At the HSE03 level, a 2D sheet of AsSbTe3 in #12 (2 layers) shows an ionization energy of 4.83 eV.

At the DFT-HSE06 level, a (11-20)-oriented film of CsF6Pt (about 8 Å thick (on the ordered crystal's own axes), with Br for the outermost F) shows a calculated band gap Eg of 0.00 eV.

According to DFT-r2SCAN, Y substituting for Ca in Sr2CaAu in Cmcm (1 in 6) has a substitution energy of 0.45 eV.

At the HSEsol+SOC level, the Au2Cu (001) surface in #139 (5.7 Å film) (remark: doubtful: the k-mesh, or the interpolation on it, may be too coarse) shows a work function φ of 4.99 eV.

According to DFT-r2SCAN, Ag6Mn6Na6STe11 in #157 (remark: not the ground state) has a maximum local spin moment of 4.535 Bohr magnetons.

According to rVV10, the neutral S vacancy (V_S) (site 8 of 8) in Mo2S8WZr in #156 (36-atom cell, from the pure elements) has a formation energy E_f of 2.45 eV.

According to TM, ordered Ta0.5Nb0.5C in #2 has an electronic density of states near the Fermi level (within about 0.4 eV) of 0.340 states/eV per atom.

According to DFT-PBEsol, the Pd2Zn2Zr (101) surface in #127 (10.6 Å film) has an electronic density of states near the Fermi level (within about 0.2 eV) of 0.643 states/eV per atom.